Computed values

Task: estimate the DFT (PBEsol) result for BaSb<sub>2</sub>B<sub>2</sub>O<sub>7</sub> (space group #155).
Answer: C33 98.08 GPa, C44 15.16 GPa, Poisson's ratio ν<sub>H</sub> in the Hill approximation 0.391, polycrystalline longitudinal sound velocity 4.555 km/s, polycrystalline shear wave velocity 1.927 km/s and Debye temperature Θ<sub>D</sub> from the average sound velocity 271.3 K

Task: estimate the DFT (PBEsol) result for Sc<sub>2</sub>AsO (space group #166).
Answer: C33 212.8 GPa, C44 96.32 GPa and Poisson's ratio ν<sub>H</sub> in the Hill approximation 0.271

Q: What does hybrid DFT (HSE06) give for V8Al4CN3 (space group P-3m1)?
A: The C33 is 357.8 GPa, the C44 is 163.2 GPa and the Poisson's ratio ν<sub>H</sub> in the Hill approximation is 0.221.

Task: estimate the DFT (r2SCAN) result for Nb2Co3Al (space group P63/mmc).
Answer: C33 364.4 GPa, C44 44.53 GPa, Poisson's ratio ν<sub>H</sub> in the Hill approximation 0.330, polycrystalline longitudinal sound velocity 6.360 km/s, polycrystalline shear wave velocity 3.203 km/s and Debye temperature Θ<sub>D</sub> from the average sound velocity 454.5 K

Task: estimate the DFT (PBEsol) result for Hf5RuZn4 (space group P4/mmm).
Answer: C33 171.4 GPa, C44 81.15 GPa and Poisson's ratio ν<sub>H</sub> in the Hill approximation 0.322

Task: estimate the DFT (PBEsol) result for La<sub>2</sub>Cu<sub>6</sub>P<sub>3</sub> (space group #189).
Answer: C33 214.6 GPa, C44 62.57 GPa, Poisson's ratio ν<sub>H</sub> in the Hill approximation 0.286, polycrystalline longitudinal sound velocity 5.270 km/s, polycrystalline shear wave velocity 2.884 km/s and Debye temperature Θ<sub>D</sub> from the average sound velocity 381.0 K

Task: estimate the DFT (PBEsol) result for Nb4VRu (space group P4/mmm).
Answer: C33 319.3 GPa, C44 41.88 GPa, Poisson's ratio ν<sub>H</sub> in the Hill approximation 0.383, polycrystalline longitudinal sound velocity 5.572 km/s, polycrystalline shear wave velocity 2.424 km/s and Debye temperature Θ<sub>D</sub> from the average sound velocity 323.0 K

Q: What does DFT (PBEsol) give for Nb<sub>8</sub>CN<sub>4</sub> (space group #123)?
A: The C33 is 518.7 GPa, the C44 is 107.2 GPa and the Poisson's ratio ν<sub>H</sub> in the Hill approximation is 0.295.

Q: What does DFT (PBEsol) give for Pd<sub>2</sub>Bi (space group #189)?
A: The C33 is 147.8 GPa, the C44 is 18.93 GPa, the Poisson's ratio ν<sub>H</sub> in the Hill approximation is 0.418, the polycrystalline longitudinal sound velocity is 3.514 km/s, the polycrystalline shear wave velocity is 1.320 km/s and the Debye temperature Θ<sub>D</sub> from the average sound velocity is 169.4 K.

Q: What does DFT (PBEsol) give for Ir<sub>8</sub>Co (space group #139)?
A: The C33 is 616.4 GPa, the C44 is 269.6 GPa, the Poisson's ratio ν<sub>H</sub> in the Hill approximation is 0.246, the polycrystalline longitudinal sound velocity is 5.619 km/s, the polycrystalline shear wave velocity is 3.262 km/s and the Debye temperature Θ<sub>D</sub> from the average sound velocity is 450.8 K.

Q: What does DFT (PBEsol) give for SrMg<sub>2</sub>Rh<sub>2</sub> (space group #127)?
A: The C33 is 124.7 GPa, the C44 is 29.41 GPa, the Poisson's ratio ν<sub>H</sub> in the Hill approximation is 0.296, the polycrystalline longitudinal sound velocity is 4.607 km/s, the polycrystalline shear wave velocity is 2.481 km/s and the Debye temperature Θ<sub>D</sub> from the average sound velocity is 311.9 K.

Q: What does DFT (PBEsol) give for La<sub>2</sub>Rh<sub>2</sub>Au (space group #127)?
A: The C33 is 138.4 GPa, the C44 is 19.65 GPa, the Poisson's ratio ν<sub>H</sub> in the Hill approximation is 0.393, the polycrystalline longitudinal sound velocity is 3.582 km/s, the polycrystalline shear wave velocity is 1.507 km/s and the Debye temperature Θ<sub>D</sub> from the average sound velocity is 182.6 K.

Q: What does DFT (r2SCAN) give for BaMgGa<sub>3</sub> (space group #119)?
A: The C33 is 78.43 GPa, the C44 is 46.18 GPa, the Poisson's ratio ν<sub>H</sub> in the Hill approximation is 0.211, the polycrystalline longitudinal sound velocity is 4.215 km/s, the polycrystalline shear wave velocity is 2.552 km/s and the Debye temperature Θ<sub>D</sub> from the average sound velocity is 292.5 K.

Task: estimate the DFT (PBEsol) result for Cs<sub>4</sub>Cl<sub>3</sub>Br (space group #139).
Answer: C33 34.11 GPa, C44 3.49 GPa, Poisson's ratio ν<sub>H</sub> in the Hill approximation 0.305, polycrystalline longitudinal sound velocity 2.559 km/s, polycrystalline shear wave velocity 1.355 km/s and Debye temperature Θ<sub>D</sub> from the average sound velocity 129.3 K

Task: estimate the DFT-LDA result for AgIn<sub>3</sub>P<sub>2</sub>Te<sub>2</sub> (space group #115).
Answer: C33 79.90 GPa, C44 26.37 GPa and Poisson's ratio ν<sub>H</sub> in the Hill approximation 0.340

Q: What does DFT (PBEsol) give for GaAl<sub>4</sub>N<sub>5</sub> (space group #87)?
A: The C33 is 429.9 GPa, the C44 is 287.7 GPa, the Poisson's ratio ν<sub>H</sub> in the Hill approximation is 0.182, the polycrystalline longitudinal sound velocity is 10.51 km/s, the polycrystalline shear wave velocity is 6.551 km/s and the Debye temperature Θ<sub>D</sub> from the average sound velocity is 1053 K.